## clean (-111)-oriented monoclinic HfO2 surface, surface O atom (bonded to 2 Hf, and to Co of the adsorbate; 0.1 Å above the adsorbate-free surface's top heavy atom) beside reacted dicobalt hexacarbonyl tert-butylacetylene (rearranged), adsorption density 0.76 nm⁻²
r²SCAN+rVV10 results
remark: other products may be lower
shortest O–Hf bond: 2.08 Å
max. O-Hf bond distance: 2.09 Å
oxygen–cobalt bond distance to the adsorbate: 1.99 Å